Calculated properties

transition-state theory on r2SCAN+rVV10 gives the reaction Si-Si + NH3 → Si-NH2 + H-Si of one molecule with one Si-Si bond in amorphous Si$_{40}$O$_{70}$ (SiOₓ, x = 1.75) (at one 2.3 Å bond picked for a low product, with the attacked Si bonded to 3 O and 1 Si, and the leaving Si to 3 O and 1 Si at angles of 110°, 110° and 111° to the bond) (remark: not checked against measurements; the glass is a bond-switching model; other bonds change too; no tunnelling or back reaction) a log10 of the prefactor in s⁻¹ (including the zero-point term, 25 °C) of 15.3, a log10 of the rate constant in s⁻¹ (once the molecule is beside the bond, 400 °C) of -3.1, a log10 of the rate per bond in s⁻¹ (in equilibrium with the gas at 1 bar, 400 °C) of -11.3, a log10 of the prefactor in s⁻¹ (including the zero-point term, 400 °C) of 13.9, a log10 of the rate constant in s⁻¹ (once the molecule is beside the bond, 900 °C) of 3.8 and a log10 of the rate per bond in s⁻¹ (in equilibrium with the gas at 1 bar, 900 °C) of -4.3.
r2SCAN+rVV10 predicts that the reaction Zr(CH3)2* + F* + CH4(g) → Zr(CH3)3* + HF(g) at a top Zr atom (originally bonded to 6 F; already out on the surface, 6.4 Å from its lattice site) on fluorinated m-ZrO$_2$($\bar{1}$11) with 18.0 F/nm² (in a rebuilt form of the surface, 1.33 nm² cell) (remark: not checked against measurements; includes a rearrangement of the surface; the last uptake includes an O atom's return to its site; the surface has many rebuilt forms, and lower ones may exist; the surface is metastable, as it has a lower form) has a reaction energy of the ligand's uptake of 2.48 eV.
rev-vdW-DF2 gives the decomposition of surface-bound BH$_3$ to surface-bound BH$_2$ and H on Mo(321) with 10.8 coadsorbed F atoms per nm² (1.11 nm² cell) a B-H distance in the transition state (breaking bond) of 1.63 Å, a magnitude of the transition state's imaginary frequency (rigid slab) of 379 cm-1, a net Bader charge on the adsorbate in the transition state of -0.76 e and a zero-point correction to the forward barrier of -0.08 eV.
r²SCAN gives an O atom (bonded to 2 In and 2 Zn; 3.44 Å from the defect) at an O vacancy holding two H (charge +2; as one H on metal and a hydroxyl; the missing O was bonded to 4 In; nearest metals In at 1.9 Å, In at 2.0 Å, In at 2.4 Å, In at 2.6 Å and In at 3.3 Å) in indium zinc oxide (amorphous, 2 In per 1 Zn) (remark: not checked against measurements; a learned potential made the glass; includes a lasting rearrangement of the glass; without the cell's charged background, about 0.2 eV higher per unit of positive charge; with the core hole its sign may differ) an initial-state O 1s binding-energy shift (relative to its element's mean in the defect-free film) of 0.14 eV and an initial-state O 1s binding-energy shift (relative to the same atom without the defect) of 0.02 eV.
r2SCAN+rVV10 gives Hf$_{0.5}$Zr$_{0.5}$O$_2$, tetragonal, S.G. P42/nmc, cation sites 3.12% La and 3.12% P (stress-free, one quasi-random Hf15Zr15LaPO64 cell) a volume per cation site of 33.65 Å³.
rev-vdW-DF2 predicts that the reaction Ni(acac)2(g) + 23/2 O2(g) → Ni(s) + 10 CO2(g) + 7 H2O(g) (acac: acetylacetonate) (remark: this method missed its lab check, putting depositions too far uphill) has an electronic reaction energy of -47.10 eV, a reaction free energy with each gas at 1 bar (200 °C) of -49.74 eV, a reaction free energy with each gas at 1 bar (300 °C) of -50.32 eV and a reaction free energy with each gas at 1 bar (400 °C) of -50.91 eV.
r²SCAN predicts that an extra Co atom in organosilicate glass (SiCOH), CH$_2$ bridge fraction 25% (Fermi level at mid-gap) (remark: not checked against measurements; the glass is a bond-switching model) has a most stable charge state of 1 e.
DD-PBE0 on HSE06 geometries predicts that W on Hf's site next to interstitial H in monoclinic HfO2 in P21/c (charge -1, spin 1, about C1 symmetry, nucleus: O with 2 Hf at 2.04 to 2.06 Å and 1 W at 2.18 Å, 2.18 Å from the atom with the most spin) (remark: the sign means little, as η is near 1) has a quadrupole coupling eQVzz/h of ¹⁷O of 1.69 MHz.
non-spin-polarized r2SCAN+rVV10//rev-vdW-DF2 gives the reaction Al(C2H5)Cl2* → Al(C2H5)Cl* + Cl* on D023-ZrAl3(110) (remark: the same calculation in rev-vdW-DF2 missed its lab check; these minima needn't be the lowest) a forward barrier from the local minimum just before the transition state of 0.155 eV and a reverse barrier from the local minimum just after the transition state of 0.139 eV.
r2SCAN ΔSCF on r2SCAN+rVV10 geometries predicts that a surface N atom (bonded to 5 Ti, and to Hf of the adsorbate; 0.2 Å above the adsorbate-free surface's top heavy atom) beside intact adsorbed Hf(NEtMe)4 on clean (100) surface of TiN (coverage 0.56 per nm²) (remark: its lab check passed, but had no case like this) has a core-level N 1s binding energy (from the Fermi level, calibrated to one measured line) of 397.29 eV, a core-level N 1s binding-energy shift (relative to the substrate's own line) of 0.08 eV, an initial-state part of the N 1s shift (relative to the substrate's own line) of 0.09 eV and a final-state (screening) part of the N 1s shift (relative to the substrate's own line) of -0.01 eV.
r2SCAN+rVV10 predicts that single Nb atom on freestanding 1T-HfS$_2$ monolayer with one S vacancy in the top S layer (where it lands from above) (remark: this method missed its lab check) has a height above the sheet's mid-plane of 2.17 Å.
r2SCAN+rVV10 gives a loss peak (mostly the Si-O stretch of O bonded to Hf and Si) in the infrared difference spectrum (after less before, reacting groups only, field normal to the surface, 20 cm-1 line width) of the step (O)2Hf(NEtMe)2* + H2O → (O)2Hf(NEtMe)(OH)* + HNEtMe (earlier: Hf(NEtMe)4 binds at O-H and loses NEtMe as HNEtMe, then the grafted group loses NEtMe as HNEtMe to another O-H) on amorphous SiO$_2$ slab bearing 4.1 OH per square nanometer of surface (1.5 nm² cell) (remark: such values missed their lab check in r2SCAN+rVV10; one small patch, and a learned potential made the glass; the product may have lower forms) a harmonic wavenumber of 998 cm-1.
TASK on r2SCAN geometries gives GaN:Zr (P6₃mc) with [Zr] = 6.1×10²⁰ cm⁻³ (1.39% of Ga sites) (periodic array of neutral dopants, at the undoped r2SCAN lattice, no spin-orbit coupling) (remark: not checked against measurements) a number of free electrons per dopant of 1.
r²SCAN predicts that Ta segregated at the Σ3 (111)[1$\bar{1}$0] symmetric tilt grain boundary in fcc Ir (one solute atom per 0.77 nm²) (remark: not checked against measurements) has a free-surface segregation energy from a substitutional site in bulk Ir (negative if bound) (solute at its most stable site on either fracture surface) of -0.44 eV.
PBEsol ΔSCF on HSE06 geometries predicts that an O atom (bonded to 2 Si at 1.63 to 1.64 Å with an angle of 151°; 2.0 Å from the defect's centre; 0.1 Å into the Si from the Si/SiO2 interface at the channel's lower face) at a Si dangling bond (backed by two Si and one O) with added F (charge 0; at the Si/SiO2 interface at the channel's lower face) in a stack of HfO$_2$/SiO$_2$/Si(001), supercell model 2 (remark: atoms' shifts narrowly missed their lab check; one small model of the interface; includes this model's interface dipole) has a core-level O 1s binding-energy shift (relative to the mean line inside the amorphous SiO2 on the channel's upper face without the defect) of -1.20 eV, an initial-state part of the O 1s shift (relative to the mean line inside the amorphous SiO2 on the channel's upper face without the defect) of -0.24 eV and a final-state (screening) part of the O 1s shift (relative to the mean line inside the amorphous SiO2 on the channel's upper face without the defect) of -0.96 eV.
TASK predicts that C in place of Si close to the boundary between the Al$_2$O$_3$ film and the 4H-SiC(0001) substrate (5.9 Å into the 4H-SiC from interface 1, the Si face, (0001), of 4H-SiC against Al2O3, at a site bonded to 4 C) (remark: one site in one model; shallow levels aren't counted) has a stable charge across the gap of 4H-SiC of 0.00 e.